First-principles data

CCr2Si2Y2 (space group C2/m)
functional: r2SCAN meta-GGA
lattice constant a: 10.54 Å
lattice constant b: 3.722 Å
lattice constant c: 6.972 Å
density: 5.222 g/cm³
mean distance to the nearest neighbour: 2.233 Å
β of the conventional cell: 125.6 °

RaN2 (space group C2/c), -1.5% biaxial strain in the (010) plane
functional: r2SCAN meta-GGA
lattice constant a: 7.242 Å
lattice constant b: 4.592 Å
lattice constant c: 7.425 Å
density: 7.074 g/cm³
mean distance to the nearest neighbour: 1.733 Å
shortest distance from Ra to its first shell of neighbours: 2.739 Å

Ga3Al4As6Sb (space group Imm2)
functional: HSE06 hybrid DFT
lattice constant a: 4.066 Å
lattice constant b: 4.067 Å
lattice constant c: 40.17 Å
density: 4.442 g/cm³
mean distance to the nearest neighbour: 2.478 Å

Se10SnZr4 (space group C2/m)
functional: r²SCAN+D3(BJ)
lattice constant a: 33.00 Å
lattice constant b: 3.791 Å
lattice constant c: 6.193 Å
density: 5.459 g/cm³
mean distance to the nearest neighbour: 2.673 Å
β of the conventional cell: 90.75 °

Hf3NbCN3 (space group Amm2)
functional: r2SCAN meta-GGA
lattice constant a: 3.199 Å
lattice constant b: 6.410 Å
lattice constant c: 9.060 Å
density: 12.20 g/cm³
mean distance to the nearest neighbour: 2.232 Å
shortest distance from C to its first shell of neighbours: 2.198 Å

CsK2AsO4 (space group I-42m), +1% uniaxial strain along [110]
functional: HSE06 hybrid DFT
lattice constant a: 6.420 Å
lattice constant c: 8.014 Å
density: 3.520 g/cm³
mean distance to the nearest neighbour: 2.132 Å
shortest distance from Cs to its first shell of neighbours: 3.251 Å
longest distance from Cs to its first shell of neighbours: 3.361 Å

BiIn2Sb (space group P2_1/m), +0.75% biaxial strain in the (100) plane
functional: GGA-PBEsol
lattice constant a: 4.751 Å
lattice constant b: 4.910 Å
lattice constant c: 9.747 Å
density: 8.185 g/cm³
mean distance to the nearest neighbour: 3.052 Å
shortest distance from Sb to its first shell of neighbours: 3.030 Å

Al4As4B3P3 (space group R3m)
functional: r2SCAN meta-GGA
lattice constant a: 3.673 Å
lattice constant c: 64.62 Å
density: 3.516 g/cm³
mean distance to the nearest neighbour: 2.195 Å